formula  space group  system  method  calculated band gap [eV]
ScMnGe  P4/nmm  (001) surface, 13.4 Å film  vdW-DF2  0.00
RuIn3  P42/mnm  (100) surface, 14.0 Å film  HSE06 hybrid DFT  0.00